Computed values

According to RPBE + harmonic transition-state theory on rescaled r2SCAN geometries and vibrations, F(i) diffusion in TiSi2 (titanium disilicide) in Fddd, no. 70 (along the fastest axis [100], indexed with a shortest and c longest, F2 gas at 1 bar, dilute limit assumed, formation of compound phases excluded) (remark: not checked against measurements) has a log10 of the permeability in atoms/(m s) (100 °C) of 9.1, a log10 of the permeability in atoms/(m s) (400 °C) of 13.0 and a log10 of the permeability in atoms/(m s) (800 °C) of 15.0.